DFT results

We ran PET-MAD-S 1.6 (machine-learned potential) on C4 Ge1 Si5 Sn2 (Pm) (remark: doubtful: the cell and its end members may not have kept one structure) and found that its enthalpy of mixing ΔH_mix from the Pm end members Ge3Si5C4 and Sn3Si5C4 is 60.91 meV/atom.